Simulation summary

Crystal; Space group; System; Method; Volume [Å3/atom]
Sc2AlGaN4; C2/m; +2.4% biaxial strain in the (001) plane; PET-OMAD-S (machine-learned potential); 10.3
rhombohedral ordered Hg0.4Zn0.6Se0.8Te0.2; R3m; -; r2SCAN+D3(BJ); 26.1
orthorhombic HfCu2Rb2S4; C222; uniaxially strained by +3% along [001]; AM05; 24.0
trigonal SnTaTiSe6; P3m1; -; vdW-DF-cx; 22.7